Within RPBE//PBE0-D3(BJ), the gas-phase reaction SiH3N(CH3)2 → SiHN(CH3)2 + H2 (remark: not checked against measurements) is found to have a reaction enthalpy at 298 K of 124.8 kJ/mol.

A Ga atom (bonded to 6 O; 3.98 Å from the defect) at interstitial H (charge +1; as a hydroxyl; nearest metals Ga at 2.4 Å, Ga at 2.5 Å, Ga at 2.7 Å, Ga at 3.1 Å and Ga at 3.3 Å) in amorphous Ga2O3 was studied in r²SCAN (remark: such values missed their lab check; a learned potential made the glass; includes a lasting rearrangement of the glass), where its quadrupole coupling C_Q of ⁷¹Ga equals -11.1 MHz and its field-gradient asymmetry η equals 0.65.

A vacant Ge site in zinc-blende SiGe (an ordered alloy, charge -3, spin 1/2, about C2v symmetry, nucleus: Si with 4 Ge at 2.41 to 2.46 Å, 4.39 Å from the atom with the most spin, mean of 2 alike) was studied in HSE (remark: a lower, rearranged state exists; the state is in doubt; the isotropic part lacks core polarization), where its isotropic ²⁹Si hyperfine coupling a equals -40.7 MHz and its axial ²⁹Si hyperfine coupling b (A∥ = a + 2b) equals -5.09 MHz.

Within r²SCAN on HSE06 geometries, the Al–vacancy complex (Al_Ga–Va_Ga) in InGaZnO4 (space group P2/m, No. 10) (Ga and Zn ordered in rows, charge -2, spin 1/2, about Cs symmetry, nucleus: O with 1 Al at 1.91 Å and 3 In at 2.21 to 2.24 Å, 2.61 Å from the atom with the most spin) (remark: in a test radical the isotropic part was over 25% off the all-electron value) is found to have an isotropic ¹⁷O hyperfine coupling a of -5.36 MHz and an axial ¹⁷O hyperfine coupling b (A∥ = a + 2b) of -7.54 MHz.

Within r²SCAN, substitutional Ru on the Si site in TiSi2 (space group Fddd, No. 70) (remark: not checked against measurements) is found to have a solution energy (against bulk Ru and bulk Si) of 1.25 eV.

Within HSE, the C–P complex (C_Si–P_Si) in alpha-quartz SiO2 (charge 0, spin 1/2, about C1 symmetry, nucleus: P with 4 O at 1.45 to 1.58 Å, part of the defect, 4.01 Å from the atom with the most spin) (remark: this charge is never the stable one) is found to have a net spin on the atom (in its Voronoi cell) of 0.000 electrons.

Interstitial Cl in wurtzite InN (space group P63mc) was studied in HSE (remark: a lower state may be missing; this method missed its lab check), where its highest stable charge equals 1 e and its lowest stable charge equals 0.00 e.

Within ωB97M-V//ωB97X-D3(BJ), the gas-phase dissociation Ga(CH2SiMe3)Cl2⁺ → Ga(CH2SiMe3)Cl + Cl⁺ (remark: not checked against measurements) is found to have a dissociation energy at 0 K of 7.92 eV.

the aqueous conversion of [Cd(NH2OH)(H2O)5]²⁺ (octahedral, singlet, ligand bound by 1 amine N, protonated at O on N) to [Cd(NH2OH)(H2O)4]²⁺ (trigonal bipyramidal, singlet, ligand bound by 1 amine N, protonated at O on N) (balanced by liquid water; ligand, in any protonation state: hydroxylamine) was studied in r²SCAN-D4/SMD//B3LYP-D4 with no outer waters (remark: not checked against measurements), where its standard Gibbs energy change at 25 °C equals 15.2 kJ/mol.

Within scalar-relativistic LDA, an isolated pair of neutral Si and Sc atoms (lowest electronic state found, classical scattering by the repulsive part of the potential, by centre-of-mass energy) (remark: not checked against measurements) is found to have a momentum-transfer cross section (at 100 eV) of 3.20 Å², a momentum-transfer cross section (at 300 eV) of 1.82 Å², a momentum-transfer cross section (at 1000 eV) of 0.794 Å² and a momentum-transfer cross section (at 3000 eV) of 0.350 Å².

Within ωB97M-V//ωB97X-D3(BJ), the gas-phase dissociative ionization e⁻ + Pt(MeCp)Me3 → Pt(MeCp)Me2 + CH3⁺ + 2 e⁻ (remark: not checked against measurements) is found to have a thermochemical threshold energy at 0 K of 11.95 eV.

Within r²SCAN+rVV10, vacancy-compensated Dy-doped Hf0.5Zr0.5O2 (monoclinic, P21/c) with 18.8% Dy on cation sites and 4.69% vacancies on O sites (stress-free, one quasi-random Hf13Zr13Dy6O61 cell) is found to have a mean Bader charge of Dy of 2.19 e, a mean Bader charge of Hf of 2.72 e, a mean Bader charge of Zr of 2.66 e and a mean Bader charge of O of -1.36 e.

the 2nd intermediate in Si-N cleavage with HF2⁻(aq) as the etching species and the Si(NH2)3-NHSi(CH3)3 cluster standing in for SiCN (3 further explicit waters, etchant at 1 mol/L, associative path; at this point: adduct) was studied in ωB97M-V/SMD//B3LYP-D4, where its Si-N Wiberg bond order (bond to the leaving group) equals 0.54, its intrinsic atomic orbital charge on the central Si equals 1.76 e, its intrinsic atomic orbital charge on the leaving N equals -0.98 e and its Si-F Wiberg bond order (new bond) equals 0.47.

H interstitial in amorphous Ga-Zn-O (Ga:Zn = 5:1) was studied in HSE (remark: a learned potential made the glass; probably too shallow; leaves out levels buried in the valence band), where its standard deviation over sites of the filled Kohn-Sham level of H (charge -1) equals 0.19 eV.

aqueous-phase Si–N bond breaking by HF in silicon nitride modeled by the Si(NHSiH3)F2-NHSiH3 cluster (3 further explicit waters, etchant at 1 mol/L, an alternative to the lowest path found, associative path) was studied in ωB97M-V/C-PCM//B3LYP-D4 (remark: this method missed its lab check; ωB97M-V's Si-N barriers are far below those from measured etch rates), where its Gibbs energy barrier at 25 °C (largest rise from the reactants or any minimum reached first) equals 48.0 kJ/mol.

Within HSE06 on r²SCAN geometries, an O atom (neighbours Zn at 1.94 Å (which has 3 O), Zn at 1.99 Å (3 O), In at 2.25 Å (6 O), In at 2.26 Å (5 O); 2.8 Å from the defect) at an O vacancy (charge +1; the missing O was bonded to 1 In, 1 Ga and 2 Zn; nearest metals Zn at 1.7 Å, Zn at 2.0 Å, In at 2.3 Å, Ga at 2.9 Å and Ga at 3.7 Å) in amorphous indium gallium zinc oxide with an atomic ratio of In:Ga:Zn = 1:1:2 (remark: a learned potential made the glass; this form is never the stable one in HSE06) is found to have a net s spin on the atom (in its PAW sphere) of 0.007 electrons and a net p spin on the atom (in its PAW sphere) of 0.054 electrons.